Computed values

formula & symmetry & case & functional & remark & substitution energy [eV] \\
\hline
tetragonal AlBa2O6Ta & No. 123 & cadmium at the aluminum position, 1 out of 4 & DFT-PBE & doubtful & 4.95 \\
Bi2Te3 & - & sulfur at the tellurium position (6-fold site) in a sheet, 1 out of 21 & DFT-PBE & - & -0.06 \\